First-principles data

Ti4O5 [No. 87], In replacing Ti, 1 in 16 by DFT (r2SCAN) => substitution energy 4.84 eV
ZnGeO3 ilmenite, Pb replacing Zn, 1 in 8 by DFT-LDA (remark: doubtful: it includes the strain energy of another functional's geometry) => substitution energy 2.81 eV
T′-La2CuO4 [I4/mmm], Na substituting for La, 1 in 10 by DFT (PBEsol) => substitution energy 8.59 eV
AuAg2S2 [No. 139], Se replacing S, 1 in 10 by DFT-LDA (remark: doubtful: it includes the strain energy of another functional's geometry) => substitution energy 0.48 eV
MgPt5Ga [No. 123], In replacing Ga, 1 in 4 by hybrid DFT (HSE06) => substitution energy 0.98 eV
rock-salt ScS [Fm-3m], Ta substituting for Sc, 1 in 16 by DFT (r2SCAN) => substitution energy 3.74 eV
Sc2Ir3Rh3B4 [No. 10], Pt replacing Ir (site 1 of 2), 1 in 6 by BEEF-vdW (remark: doubtful: it includes the strain energy of another functional's geometry) => substitution energy 0.18 eV
RbScTe2 [No. 166], Sb replacing Te, 1 in 14 by MACE-MPA-0 (machine-learned potential) => substitution energy 1.67 eV
Cs2PbZn2S4 [No. 12], Sb replacing S (3-fold site), 1 in 12 by MACE-MPA-0 (machine-learned potential) => substitution energy 2.00 eV
Zr4AuC2As [P-6m2], Hf substituting for Zr (site 2 of 2), 1 in 16 by hybrid DFT (HSE06) => substitution energy 0.04 eV
Nb5Se4 [No. 87], Fe replacing Nb (7-fold site), 1 in 15 by DFT (PBEsol) => substitution energy 1.31 eV
ordered RbSr0.5Ca0.5As [No. 115], Sb replacing As, 1 in 8 by DFT (r2SCAN) => substitution energy 0.13 eV
Ti5Ta3C4 [No. 160], Sc replacing Ti (site 1 of 3), 1 in 20 by PET-OMAD-S (machine-learned potential) => substitution energy 0.53 eV
ordered Ga0.8Al0.2As [No. 82], Be replacing Al, 1 in 4 by DFT (r2SCAN) (remark: doubtful) => substitution energy 1.09 eV
chalcopyrite CdGeAs2, Ru replacing Ge, 1 in 8 by PET-MAD-S 1.6 (machine-learned potential) => substitution energy 1.38 eV
B2 CoGa [Pm-3m], Hf substituting for Co, 1 in 16 by DFT (PBEsol) => substitution energy 1.23 eV